Calculated properties

| crystal | case | method | remark | result |
|---|---|---|---|---|
| acid hydrolysis of the Si-C bond of SiF3-CH2OH by H3O⁺ in water (cluster model of an as-deposited or plasma-treated low-k film) | 3 further explicit waters, etchant at 1 mol/L, associative path | LC-ωPBE-D3(BJ)/SMD//B3LYP-D4 | this method missed its lab check; the change with temperature is unreliable; probably too high, as the hydronium must stay beside the bond | log10(k_Eyring/s⁻¹) per bond at 80 °C with 1 mol/L etchant -13.6; log10(k_Eyring/s⁻¹) per bond at 160 °C with 1 mol/L etchant -10.8 |
| aqueous oxidation of the Si-Si bond of SiH3-SiH3 (a cluster model of silicon) by H2O2 with HCl | 3 further explicit waters, etchant at 1 mol/L, its parts already together, multistep oxidation | DLPNO-CCSD(T)/CBS//B3LYP-D4 plus ωB97M-V/SMD solvation | this method missed its lab check; the change with temperature is unreliable; the vibrations don't confirm a saddle | base-10 logarithm of the per-bond Eyring rate in s⁻¹ at 80 °C and a pre-associated etchant concentration of 1 mol L⁻¹ -9.6 |
| aqueous cleavage of the Si-O bond of SiH(CH3)2-OSiH3 (a cluster model of a silylated oxide or low-k film) by water (helped by H3PO4) | 3 further explicit waters, etchant at 1 mol/L, associative path | r2SCAN-D4/SMD//B3LYP-D4 | this method missed its lab check; the change with temperature is unreliable | log10(k_Eyring/s⁻¹) per bond at 80 °C with 1 mol/L etchant -2.4; log10(k_Eyring/s⁻¹) per bond at 160 °C with 1 mol/L etchant -1.4 |
| aqueous-phase H2SO5 oxidation of the SiH2F-SiH3 cluster model of Si at its Si-Si bond | 3 further explicit waters, etchant at 1 mol/L, its parts already together, multistep oxidation | ωB97M-V/C-PCM//B3LYP-D4 | this method missed its lab check; the change with temperature is unreliable | base-10 logarithm of the per-bond Eyring rate in s⁻¹ at 80 °C and a pre-associated etchant concentration of 1 mol L⁻¹ -3.9; base-10 logarithm of the per-bond Eyring rate in s⁻¹ at 130 °C and a pre-associated etchant concentration of 1 mol L⁻¹ -2.8 |
| rupture of the silicon–oxygen bond of the low-k organosilicate model compound Si(CH3)(OH)2-OSiH3 by HF in an aqueous medium | 2 further explicit waters, etchant at 1 mol/L, associative path | ωB97M-V/C-PCM//B3LYP-D4 | this method missed its lab check; the change with temperature is unreliable | log10(k_Eyring/s⁻¹) per bond at 80 °C with 1 mol/L etchant -0.8 |
| Si–Si bond rupture in aqueous medium with HF as the etching species (silicon represented by the cluster Si(OH)3–SiF3) | 3 further explicit waters, etchant at 1 mol/L, associative path | PBE0-D3(BJ)/SMD//B3LYP-D4 | this method missed its lab check; the change with temperature is unreliable | log10(k_Eyring/s⁻¹) per bond at 80 °C with 1 mol/L etchant 4.8 |
| Si–H bond-breaking reaction of SiH2(OH)-H with HF in water | 3 further explicit waters, etchant at 1 mol/L, associative path | LC-ωPBE-D3(BJ)/SMD//B3LYP-D4 | this method missed its lab check; the change with temperature is unreliable | log10(k_Eyring/s⁻¹) per bond at 80 °C with 1 mol/L etchant 2.0 |
| Si-C bond breaking by F⁻ in the water-solvated Si(OH)3-CH3 cluster model of a low-dielectric-constant organosilicate | 1 further explicit water, etchant at 1 mol/L, associative path | r2SCAN-D4/SMD//B3LYP-D4 | this method missed its lab check; the change with temperature is unreliable; B3LYP-D4 and ωB97M-V disagree, so the saddle may be misplaced; with so few waters the barrier may be far off | log10(k_Eyring/s⁻¹) per bond at 80 °C with 1 mol/L etchant -6.5 |
| Si-Si bond cleavage by aqueous HF in the Si(OH)3-Si(SiH3)(GeH3)2 cluster model of SiGe | 3 further explicit waters, etchant at 1 mol/L, associative path | r2SCAN-D4/SMD//B3LYP-D4 | this method missed its lab check; the change with temperature is unreliable | log10(k_Eyring/s⁻¹) per bond at 80 °C with 1 mol/L etchant 3.9 |
| oxidation of SiF3-SiH3 (a cluster analogue of silicon) at its Si-Si linkage by H2O2 plus HCl in aqueous media | 3 further explicit waters, etchant at 1 mol/L, its parts already together, multistep oxidation | DLPNO-CCSD(T)/CBS//B3LYP-D4 plus ωB97M-V/SMD solvation | this method missed its lab check; the change with temperature is unreliable | base-10 logarithm of the per-bond Eyring rate in s⁻¹ at 80 °C and a pre-associated etchant concentration of 1 mol L⁻¹ 1.5 |
| the aqueous cleavage of the Si-N bond of SiF3-NHSiF3 (a cluster model of silicon nitride) by HF | 3 further explicit waters, etchant at 1 mol/L, associative path | r2SCAN-D4/SMD//B3LYP-D4 | this method missed its lab check; the change with temperature is unreliable; ωB97M-V's Si-N barriers are far below those from measured etch rates | log10(k_Eyring/s⁻¹) per bond at 80 °C with 1 mol/L etchant 8.3 |
| the aqueous cleavage of the V-O bond of VO(OH)2-OVO(OH)2 (a cluster model of V2O5) by acid hydrolysis with H3O⁺ | 3 further explicit waters, etchant at 1 mol/L, hydrolysis | PBE0-D3(BJ)/SMD//B3LYP-D4 | this method missed its lab check; the change with temperature is unreliable; the metal has fewer neighbors than in many solids, so may react far more easily than its film; the metal may hold too few waters; ωB97M-V's barriers on metals are below measured ones; forms with a further bridge, which can be much lower, were left out | log10(k_Eyring/s⁻¹) per bond at 80 °C with 1 mol/L etchant -0.4; log10(k_Eyring/s⁻¹) per bond at 160 °C with 1 mol/L etchant 0.0 |
| F⁻-induced Ge–Si bond scission in the SiGe model cluster GeH2(SiH3)-SiH3 in water | 4 further explicit waters, etchant at 1 mol/L, direct path with no adduct | LC-ωPBE-D3(BJ)/SMD//B3LYP-D4 | this method missed its lab check; the change with temperature is unreliable; ωB97M-V's barriers for Ge and SiGe are far above those from measured etch rates | log10(k_Eyring/s⁻¹) per bond at 80 °C with 1 mol/L etchant -15.6 |
| OH⁻-induced splitting of InF2(H2O)-OIn(OH)2(H2O) (In2O3 model cluster) at its In–O bond under aqueous conditions | 3 further explicit waters, etchant at 1 mol/L, hydrolysis | r2SCAN-D4/SMD//B3LYP-D4 | this method missed its lab check; the change with temperature is unreliable; the metal has fewer neighbors than in many solids, so may react far more easily than its film; the metal may hold too few waters; ωB97M-V's barriers on metals are below measured ones; forms with a further bridge, which can be much lower, were left out | log10(k_Eyring/s⁻¹) per bond at 80 °C with 1 mol/L etchant 8.5 |
| aqueous-phase H3PO4 attack cleaving the Hf–N linkage of the Hf(OH)3-NHHf(OH)3 cluster representing an oxidized hafnium nitride surface | 3 further explicit waters, etchant at 1 mol/L, a path on which the metal first binds the new group | ωB97M-V/SMD//B3LYP-D4 | this method missed its lab check; another path, with a much lower barrier, may be taken instead; rough, as its top isn't a saddle; the metal has fewer neighbors than in many solids, so may react far more easily than its film; the metal may hold too few waters; ωB97M-V's barriers on metals are below measured ones; forms with a further bridge, which can be much lower, were left out | log10(k_Eyring/s⁻¹) per bond at 25 °C with 1 mol/L etchant 2.0 |
| SiF3-Ge(GeH3)3 + CH3C(O)OOH reaction in water (Si-Ge bond oxidation, cluster model of SiGe) | 3 further explicit waters, etchant at 1 mol/L, multistep oxidation | LC-ωPBE-D3(BJ)/SMD//B3LYP-D4 | this method missed its lab check; the change with temperature is unreliable; ωB97M-V's barriers for Ge and SiGe are far above those from measured etch rates | log10(k_Eyring/s⁻¹) per bond at 80 °C with 1 mol/L etchant 2.9 |
| H3PO4-driven Si-O bond rupture in SiF-O at a corner of the triangular prism Si6O9, along the edge between its two triangles, with H on the other corners, in water (cluster model of SiO2) | 3 further explicit waters, etchant at 1 mol/L, associative path | PBE0-D3(BJ)/SMD//B3LYP-D4 | this method missed its lab check; the change with temperature is unreliable; the vibrations don't confirm a saddle | log10(k_Eyring/s⁻¹) per bond at 80 °C with 1 mol/L etchant 1.0; log10(k_Eyring/s⁻¹) per bond at 160 °C with 1 mol/L etchant 1.0 |
| aqueous wet-etch step in which water breaks the Si-F bond of the post-halogen-etch silicon model cluster Si(SiH3)3-F | 6 further explicit waters, in pure water, associative path | ωB97M-V/C-PCM//B3LYP-D4 | this method missed its lab check; the change with temperature is unreliable; rough, as its top isn't a saddle | decadic logarithm of the Eyring–Polanyi rate per bond in s⁻¹ at 80 °C in neat water -0.6; decadic logarithm of the Eyring–Polanyi rate per bond in s⁻¹ at 160 °C in neat water 0.1 |
| the aqueous cleavage of the Ge-Ge bond of GeH2(GeH3)-GeH3 (a cluster model of germanium) by OH⁻ | no further explicit waters, etchant at 1 mol/L, associative path | r2SCAN-D4/SMD//B3LYP-D4 | this method missed its lab check; the change with temperature is unreliable; with so few waters the barrier may be far off; ωB97M-V's barriers for Ge and SiGe are far above those from measured etch rates | log10(k_Eyring/s⁻¹) per bond at 80 °C with 1 mol/L etchant 3.6 |
| Si cluster model Si(SiH3)2(OH)-H undergoing Si-H oxidation by H2O2 in water | 3 further explicit waters, etchant at 1 mol/L, multistep oxidation | LC-ωPBE-D3(BJ)/SMD//B3LYP-D4 | this method missed its lab check; the change with temperature is unreliable | log10(k_Eyring/s⁻¹) per bond at 80 °C with 1 mol/L etchant -10.4 |
| the aqueous cleavage of the Si-C bond of Si(OH)2-CH2 in the ring Si(OH)2CH2(SiH2CH2) (a cluster model of SiC or SiCO) by acid hydrolysis with H3O⁺ | 3 further explicit waters, etchant at 1 mol/L, direct path with no adduct | ωB97M-V/C-PCM//B3LYP-D4 | this method missed its lab check; the change with temperature is unreliable; probably too high, as the hydronium must stay beside the bond | log10(k_Eyring/s⁻¹) per bond at 80 °C with 1 mol/L etchant -5.3; log10(k_Eyring/s⁻¹) per bond at 160 °C with 1 mol/L etchant -3.7 |
| aqueous Ge(OH)3-OGe(OH)3 + H3PO4 reaction (Ge–O cleavage, GeO2 cluster model) | no further explicit waters, etchant at 1 mol/L, associative path | PBE0-D3(BJ)/SMD//B3LYP-D4 | this method missed its lab check; the change with temperature is unreliable | log10(k_Eyring/s⁻¹) per bond at 80 °C with 1 mol/L etchant 6.7; log10(k_Eyring/s⁻¹) per bond at 160 °C with 1 mol/L etchant 6.8 |
| aqueous Ga–As oxidation reaction between Cl2 and the Ga(OH)2(H2O)–AsH2 molecular cluster model of GaAs | 3 further explicit waters, etchant at 1 mol/L, multistep oxidation | ωB97M-V/C-PCM//B3LYP-D4 | this method missed its lab check; the change with temperature is unreliable; rough, as its top isn't a saddle; the metal has fewer neighbors than in many solids, so may react far more easily than its film; the metal may hold too few waters; ωB97M-V's barriers on metals are below measured ones | log10(k_Eyring/s⁻¹) per bond at 80 °C with 1 mol/L etchant 11.1 |
| OH⁻-induced splitting of Si(OSiH3)(OH)2-OSiH3 (SiO2 model cluster) at its Si–O bond under aqueous conditions | 6 further explicit waters, etchant at 1 mol/L, associative path | r2SCAN-D4/SMD//B3LYP-D4 | this method missed its lab check; the change with temperature is unreliable | log10(k_Eyring/s⁻¹) per bond at 80 °C with 1 mol/L etchant 2.7 |